{"compound": "perovskite (SrHfO3)_8 containing 1 Sr-site La and 1 O-site N", "system": "lowest in energy of the configurations tested, no applied stress, space group Pm", "method": "r2SCAN+rVV10", "remark": "not checked against measurements", "effective number of neighbours coordinating lanthanum": 7.3, "maximum atomic displacement of La relative to its ideal position [Å]": 0.18, "average Hf–ligand bond length [Å]": 2.083, "minimum Hf bond distance d_min [Å]": 2.062, "effective number of neighbours coordinating hafnium": 6, "maximum atomic displacement of Hf relative to its ideal position [Å]": 0.04}
{"compound": "a-SiO2", "system": "one Xe atom, one amorphous cell, at its Si7O7 ring bottleneck, nearest atom 2.07 Å from the center in the gas-free matrix, minimum penetrant–matrix distance Xe–O 2.79 Å", "method": "r2SCAN on r2SCAN+rVV10 geometries", "remark": "not checked against measurements; a learned potential made the glass", "activation energy for permeation, from the gas phase to the top of the easiest path through the glass [eV]": 3.14, "migration energy E_m (deepest site to the peak of the lowest-barrier path across the glass) [eV]": 2.94}